With DFT-PBEsol, we obtain for TiSi2C2Sn [P3m1] a ρ of 4.556 g/cc, a mean NN distance of 2.087 angstrom, a cell length a of 3.208 angstrom, a cell length c of 20.18 angstrom and a mean bond length between the Ti site and its 4 nearest neighbours of 2.660 angstrom. With DFT-PBEsol, we obtain for K2WTlF6 [Fm-3m] a ρ of 4.863 g/cc, a mean NN distance of 2.328 angstrom, a cell length a of 9.255 angstrom and a mean bond length between the K site and its 12 nearest neighbours of 3.286 angstrom. With DFT-PBEsol, we obtain for YAlO3 [R-3c] a ρ of 5.417 g/cc, a mean NN distance of 1.956 angstrom, a cell length a of 5.257 angstrom, a cell length c of 12.60 angstrom and a mean bond length between the Y site and its 12 nearest neighbours of 2.625 angstrom. Measurements on YAlO3 (perovskite, Pnma) find a density of 5.35 g/cm³ (from unit-cell volume). Calculations on Mg3CdZn2Te6 [P3m1] with DFT-PBE yield a ρ of 4.522 g/cc, a mean NN distance of 2.752 angstrom, a cell length a of 4.534 angstrom, a cell length c of 22.31 angstrom and a mean bond length between the Te site and its 4 nearest neighbours of 2.782 angstrom. With DFT (r2SCAN), we obtain for CdIn2Te4 [P1] a ρ of 5.569 g/cc, a mean NN distance of 2.802 angstrom, a cell length a of 7.766 angstrom, a b-axis lattice constant of 7.769 angstrom and a cell length c of 8.947 angstrom. Measurements on CdIn2Te4 (defect chalcopyrite, I-4) find a density of 5.9 g/cm³. Calculations on GeBr4 [P-43m] (+1.5% biaxial strain in the (001) plane) with r2SCAN+D3(BJ) yield a ρ of 3.558 g/cc, a mean NN distance of 2.282 angstrom, a distance from germanium to the closest atom in its first coordination shell of 2.282 angstrom, a longest Ge bond length in the first coordination shell of 2.282 angstrom and a strain component in the direction normal to (001) of -0.469 %. With DFT-PBE, we obtain for MnFeCo [Fmm2] a ρ of 8.694 g/cc, a mean NN distance of 2.452 angstrom, a cell length a of 3.516 angstrom, a b-axis lattice constant of 3.549 angstrom, a cell length c of 10.39 angstrom and a mean bond length between the Co site and its 12 nearest neighbours of 2.476 angstrom. With rev-vdW-DF2, we obtain for WCrTe4 [P-6m2] a ρ of 8.088 g/cc, a mean NN distance of 2.712 angstrom, a cell length a of 3.580 angstrom, a cell length c of 13.80 angstrom and a mean bond length between the Te site and its 3 nearest neighbours of 2.712 angstrom. With DFT-PBE, we obtain for NaEuZn2 [P4/mmm] (remark: not the ground state) a ρ of 5.051 g/cc, a mean NN distance of 3.192 angstrom, a cell length a of 3.660 angstrom, a cell length c of 7.504 angstrom and a mean bond length between the Zn site and its 14 nearest neighbours of 3.408 angstrom. With DFT-PBE, we obtain for NbMo7N8 [P3m1] a ρ of 8.902 g/cc, a mean NN distance of 2.164 angstrom, a cell length a of 5.763 angstrom, a cell length c of 5.686 angstrom and a mean bond length between the Nb site and its 6 nearest neighbours of 2.198 angstrom. With DFT-PBEsol, we obtain for Al2B3N5 [R3m] a ρ of 3.386 g/cc, a mean NN distance of 1.622 angstrom, a cell length a of 2.783 angstrom, a cell length c of 34.30 angstrom and a mean first-shell distance ⟨R⟩ for the Al site of 1.793 angstrom. Calculations on SbAl2P3 [P3m1] with DFT (LDA) yield a ρ of 3.263 g/cc, a mean NN distance of 2.388 angstrom, a cell length a of 3.847 angstrom, a cell length c of 10.67 angstrom and a mean bond length between the Sb site and its 4 nearest neighbours of 2.726 angstrom.